Compound  System  Theory  Remark  Harmonic vibrational frequency (intensity-weighted average) [cm⁻¹]
alpha-cristobalite SiO2 (101) surface carrying 4.9 × 10¹⁴ single silanols/cm²  band of the bend of OH bonded to Si (mixed with the Si-O stretch of OH bonded to Si; motion of the slab's own bonds; 2 modes per cell) at the reacting site before the step O-H* + SiMe2(NMe2)2 → O-SiMe(NMe2)2* + CH4, cell covering 1.6 square nanometres  r²SCAN+rVV10  such values missed their lab check in r2SCAN+rVV10  982